When a near-interfacial O vacancy in the am-Al2O3/ZnO(11-20) heterostructure (2.3 Å into the ZnO from interface 1, total charge +1, reaction: H in the O vacancy → the vacancy + H on a nearby anion) is calculated with HISS + transition-state theory with a kT/h prefactor (remark: one path at one site in one model; the products have a lower arrangement; not checked against measurements), the decadic logarithm of the ZPVE-corrected rate constant of the reverse reaction in s⁻¹ at 125 °C is 8.0 and the decadic logarithm of the ZPVE-corrected rate constant of the reverse reaction in s⁻¹ at 400 °C is 10.2.
We ran r2SCAN + transition-state theory with a kT/h prefactor on the Si_3≡Si• defect near the interface of SiO2 on Si-strained Si0.75Ge0.25(001) (0.8 Å into the Si0.75Ge0.25 from interface 2, total charge +1, reaction: Si-H + H in a bond of the channel → bare Si + H2) (remark: one path at one site in one model; the same calculation in HSE06 missed its lab check) and found that its decadic logarithm of the ZPVE-corrected rate constant of the reverse reaction in s⁻¹ at 125 °C is 8.8 and its decadic logarithm of the ZPVE-corrected rate constant of the reverse reaction in s⁻¹ at 400 °C is 10.7.
When a Si dangling bond (backed by two N and one O) near the interface of Si4O5N2 on Si(001) (1.9 Å into the amorphous Si4O5N2 from interface 1, total charge +1, reaction: Si-H + H on an anion → bare Si + H2) is calculated with HSE06 + transition-state theory with a kT/h prefactor (remark: one path at one site in one model; the bonds that change differ from those named; not checked against measurements), the decadic logarithm of the ZPVE-corrected rate constant of the reverse reaction in s⁻¹ at 125 °C is -1.7 and the decadic logarithm of the ZPVE-corrected rate constant of the reverse reaction in s⁻¹ at 400 °C is 4.5.
When normal In-O bond near the interface of a-Al2O3 on a-InGaZnO4 (3.3 Å into the amorphous InGaZnO4 from interface 2, total charge 0, reaction: In-O + HF → In-F + H-O) is calculated with HSE06 + transition-state theory with a kT/h prefactor (remark: one path at one site in one model; a higher saddle may be missing; more than one step, with one saddle converged; not checked against measurements), the decadic logarithm of the ZPVE-corrected rate constant of the reverse reaction in s⁻¹ at 125 °C is 3.6 and the decadic logarithm of the ZPVE-corrected rate constant of the reverse reaction in s⁻¹ at 400 °C is 7.6.
When a Si dangling bond (backed by one Ge, one O and one Si) near the interface of HfO2/SiO2 on Si0.75Ge0.25(001) strained to Si (0.6 Å into the Si0.75Ge0.25 from interface 1, the upper (001) face of Si0.75Ge0.25 against SiO2, total charge 0, reaction: Si-H + H2O → Si-OH + H2) is calculated with r2SCAN + transition-state theory with a kT/h prefactor (remark: one path at one site in one model; the products have a lower arrangement; not checked against measurements), the decadic logarithm of the ZPVE-corrected rate constant of the reverse reaction in s⁻¹ at 125 °C is -7.9 and the decadic logarithm of the ZPVE-corrected rate constant of the reverse reaction in s⁻¹ at 400 °C is 0.8.
When V_O defect in the interface region of a-HfO2 on a-In2O3 (0.7 Å into the amorphous HfO2 from interface 2, total charge 0, reaction: the O vacancy + H2 → 2 H on its cations) is calculated with r2SCAN + transition-state theory with a kT/h prefactor (remark: one path at one site in one model; the H2 is bound to the site; more than one step, with one saddle converged; not checked against measurements), the decadic logarithm of the ZPVE-corrected rate constant of the reverse reaction in s⁻¹ at 125 °C is 1.7 and the decadic logarithm of the ZPVE-corrected rate constant of the reverse reaction in s⁻¹ at 400 °C is 6.5.
We ran HSE06 + transition-state theory with a kT/h prefactor on an O vacancy near the interface of SiO2 on the polar faces of 4H-SiC (0.9 Å into the amorphous SiO2 from interface 1, the Si face, (0001), of 4H-SiC against SiO2, total charge +1, reaction: Si-H-Si → Si-Si + H on a nearby anion) (remark: one path at one site in one model; the products have a lower arrangement; not checked against measurements) and found that its decadic logarithm of the ZPVE-corrected rate constant of the reverse reaction in s⁻¹ at 125 °C is -5.0 and its decadic logarithm of the ZPVE-corrected rate constant of the reverse reaction in s⁻¹ at 400 °C is 2.6.
We ran RPBE + transition-state theory with a kT/h prefactor on V_O defect in the interface region of a-HfO2 on a-InGaZnO4 (0.7 Å into the amorphous HfO2 from interface 2, total charge 0, reaction: the O vacancy + H2 → 2 H on its cations) (remark: one path at one site in one model; a lower spin state wasn't relaxed; not checked against measurements) and found that its decadic logarithm of the ZPVE-corrected rate constant of the reverse reaction in s⁻¹ at 125 °C is 5.6 and its decadic logarithm of the ZPVE-corrected rate constant of the reverse reaction in s⁻¹ at 400 °C is 8.8.
When a regular Si-N bond near the interface of nitrided SiO2 on Si(001) (1.5 Å into the amorphous SiO2 from interface 1, total charge 0, reaction: Si-N + H2 → Si-H + H-N) is calculated with HISS + transition-state theory with a kT/h prefactor (remark: one path at one site in one model; may include a change elsewhere in the stack; not checked against measurements), the decadic logarithm of the ZPVE-corrected rate constant of the reverse reaction in s⁻¹ at 125 °C is -12.3 and the decadic logarithm of the ZPVE-corrected rate constant of the reverse reaction in s⁻¹ at 400 °C is -1.8.
When a near-interface Ge dangling bond with three Ge back-bonds at HfO2/Ge(001) (0.7 Å into the Ge from interface 2, the lower (001) face of Ge against HfO2, total charge 0, reaction: Ge• + H2 → Ge-H + H) is calculated with LC-ωPBE + transition-state theory with a kT/h prefactor (remark: one path at one site in one model; the released atom ends up bonded, not free; an end point may not be fully relaxed; may include a change elsewhere in the stack; more than one step, with one saddle converged; not checked against measurements), the decadic logarithm of the ZPVE-corrected rate constant of the reverse reaction in s⁻¹ at 125 °C is 6.1 and the decadic logarithm of the ZPVE-corrected rate constant of the reverse reaction in s⁻¹ at 400 °C is 9.1.
We ran r2SCAN + transition-state theory with a kT/h prefactor on a regular O atom near the interface of amorphous HfO2 on amorphous In3GaZn2O8 (3.9 Å into the amorphous In3GaZn2O8 from interface 2, total charge +1, reaction: O-H → H on another O, sought towards the channel's middle) (remark: one path at one site in one model; the products have a lower arrangement; not checked against measurements) and found that its decadic logarithm of the ZPVE-corrected rate constant of the reverse reaction in s⁻¹ at 125 °C is 1.3 and its decadic logarithm of the ZPVE-corrected rate constant of the reverse reaction in s⁻¹ at 400 °C is 6.3.
When O vacancy close to the GaN(0001)/Al2O3 interface (2.7 Å into the amorphous Al2O3 from interface 1, the Ga face, (0001), of GaN against Al2O3, total charge 0, reaction: the O vacancy + H2 → 2 H on its cations) is calculated with RPBE + transition-state theory with a kT/h prefactor (remark: one path at one site in one model; not checked against measurements), the decadic logarithm of the ZPVE-corrected rate constant of the reverse reaction in s⁻¹ at 125 °C is -9.5 and the decadic logarithm of the ZPVE-corrected rate constant of the reverse reaction in s⁻¹ at 400 °C is -0.1.
We ran HSE06 + transition-state theory with a kT/h prefactor on near-interface V_O, a-Al2O3 on bixbyite In2O3(001) (7.3 Å into the bixbyite In2O3 from interface 1, total charge 0, reaction: the O vacancy + H2 → 2 H on its cations) (remark: one path at one site in one model; an end point may not be fully relaxed; may include a change elsewhere in the stack; not checked against measurements) and found that its decadic logarithm of the ZPVE-corrected rate constant of the reverse reaction in s⁻¹ at 125 °C is -4.2 and its decadic logarithm of the ZPVE-corrected rate constant of the reverse reaction in s⁻¹ at 400 °C is 3.0.
We ran HISS + transition-state theory with a kT/h prefactor on an O vacancy near the interface of monoclinic HfO2(001) on amorphous SiO2 (6.0 Å into the amorphous SiO2 from interface 1, total charge 0, reaction: Si-Si + a free H atom → Si• + H-Si, or a bridge of H) (remark: one path at one site in one model; not checked against measurements) and found that its decadic logarithm of the ZPVE-corrected rate constant of the reverse reaction in s⁻¹ at 125 °C is 7.1 and its decadic logarithm of the ZPVE-corrected rate constant of the reverse reaction in s⁻¹ at 400 °C is 9.7.
We ran r2SCAN + transition-state theory with a kT/h prefactor on regular O atom near the a-Al2O3/a-In3GaZn2O8 interface (4.2 Å into the amorphous In3GaZn2O8 from interface 2, total charge +1, reaction: O-H → H on another O, sought towards the channel's middle) (remark: one path at one site in one model; the products have a lower arrangement; not checked against measurements) and found that its decadic logarithm of the ZPVE-corrected rate constant of the reverse reaction in s⁻¹ at 125 °C is 9.2 and its decadic logarithm of the ZPVE-corrected rate constant of the reverse reaction in s⁻¹ at 400 °C is 11.0.
When V_O defect in the interface region of a-Al2O3 on a-InGaZn4O7 (6.7 Å into the amorphous InGaZn4O7 from interface 2, total charge 0, reaction: the O vacancy + H2 → 2 H on its cations) is calculated with RPBE + transition-state theory with a kT/h prefactor (remark: one path at one site in one model; the products have a lower arrangement; not checked against measurements), the decadic logarithm of the ZPVE-corrected rate constant of the reverse reaction in s⁻¹ at 125 °C is 5.2 and the decadic logarithm of the ZPVE-corrected rate constant of the reverse reaction in s⁻¹ at 400 °C is 8.6.
When normal Ga-O bond near the interface of a-HfO2 on a-InGaZn4O7 (2.1 Å into the amorphous InGaZn4O7 from interface 1, total charge 0, reaction: Ga-O + H2 → Ga-H + H-O) is calculated with HISS + transition-state theory with a kT/h prefactor (remark: one path at one site in one model; the products have a lower arrangement; not checked against measurements), the decadic logarithm of the ZPVE-corrected rate constant of the reverse reaction in s⁻¹ at 125 °C is 7.8 and the decadic logarithm of the ZPVE-corrected rate constant of the reverse reaction in s⁻¹ at 400 °C is 10.1.
When a regular Al-O bond near the interface of amorphous Al2O3 on β-Ga2O3(-201) (1.7 Å into the amorphous Al2O3 from interface 1, total charge 0, reaction: among the atoms of Al-O + H2, a step that breaks Al-O and forms Al-H) is calculated with r2SCAN+rVV10 + transition-state theory with a kT/h prefactor (remark: one path at one site in one model; a more direct path may be much lower; an end point may not be fully relaxed; not checked against measurements), the decadic logarithm of the ZPVE-corrected rate constant of the reverse reaction in s⁻¹ at 125 °C is 9.3 and the decadic logarithm of the ZPVE-corrected rate constant of the reverse reaction in s⁻¹ at 400 °C is 11.0.
We ran HISS + transition-state theory with a kT/h prefactor on a Ge•(O₂Ge) dangling bond near the Ge(001)/GeO2 boundary in interface model 2 (1.1 Å into the amorphous GeO2 from interface 1, total charge 0, reaction: Ge• + HF → Ge-F + H) (remark: one path at one site in one model; a route with other bond changes is lower; an end point may not be fully relaxed; more than one step, with one saddle converged; not checked against measurements) and found that its decadic logarithm of the ZPVE-corrected rate constant of the reverse reaction in s⁻¹ at 125 °C is 0.9 and its decadic logarithm of the ZPVE-corrected rate constant of the reverse reaction in s⁻¹ at 400 °C is 6.1.
When an N vacancy near the interface of Si3N4 on polar Al0.25Ga0.75N surfaces (1.2 Å into the amorphous Si3N4 from interface 1, the metal face, (0001), of Al0.25Ga0.75N against Si3N4, total charge +2, reaction: H in the N vacancy → the vacancy + H on a nearby anion) is calculated with HSE06 + transition-state theory with a kT/h prefactor (remark: one path at one site in one model; a higher saddle may be missing; more than one step, with one saddle converged; the products have a lower arrangement; not checked against measurements), the decadic logarithm of the ZPVE-corrected rate constant of the reverse reaction in s⁻¹ at 125 °C is -17.6 and the decadic logarithm of the ZPVE-corrected rate constant of the reverse reaction in s⁻¹ at 400 °C is -4.9.
We ran HISS + transition-state theory with a kT/h prefactor on a regular O atom near the interface of amorphous HfO2 on amorphous InGa3Zn2O8 (4.0 Å into the amorphous InGa3Zn2O8 from interface 2, total charge +1, reaction: O-H → H on another O, sought towards the channel's middle) (remark: one path at one site in one model; the products have a lower arrangement; not checked against measurements) and found that its decadic logarithm of the ZPVE-corrected rate constant of the reverse reaction in s⁻¹ at 125 °C is 10.9 and its decadic logarithm of the ZPVE-corrected rate constant of the reverse reaction in s⁻¹ at 400 °C is 11.9.
When V_O defect in the interface region of a-SiO2 on a-InGaZnO4 (6.4 Å into the amorphous InGaZnO4 from interface 1, total charge +2, reaction: H in the O vacancy + H on a nearby anion → the vacancy + H2) is calculated with r2SCAN + transition-state theory with a kT/h prefactor (remark: one path at one site in one model; not checked against measurements), the decadic logarithm of the ZPVE-corrected rate constant of the reverse reaction in s⁻¹ at 125 °C is 8.3 and the decadic logarithm of the ZPVE-corrected rate constant of the reverse reaction in s⁻¹ at 400 °C is 10.4.
When regular O atom near the a-Al2O3/a-InGa3Zn2O8 interface (1.2 Å into the amorphous Al2O3 from interface 1, total charge +1, reaction: O-H → H on another O, sought towards the channel's middle) is calculated with r2SCAN + transition-state theory with a kT/h prefactor (remark: one path at one site in one model; the products have a lower arrangement; not checked against measurements), the decadic logarithm of the ZPVE-corrected rate constant of the reverse reaction in s⁻¹ at 125 °C is 1.5 and the decadic logarithm of the ZPVE-corrected rate constant of the reverse reaction in s⁻¹ at 400 °C is 6.4.
When an N dangling bond (backed by three Ga) near the interface of HfO2 on GaN(0001) (1.1 Å into the GaN from interface 2, the N face, (000-1), of GaN against HfO2, total charge 0, reaction: N• + H2 → N-H + H) is calculated with HISS + transition-state theory with a kT/h prefactor (remark: one path at one site in one model; the released atom ends up bonded, not free; may include a change elsewhere in the stack; not checked against measurements), the decadic logarithm of the ZPVE-corrected rate constant of the reverse reaction in s⁻¹ at 125 °C is -5.4 and the decadic logarithm of the ZPVE-corrected rate constant of the reverse reaction in s⁻¹ at 400 °C is 2.3.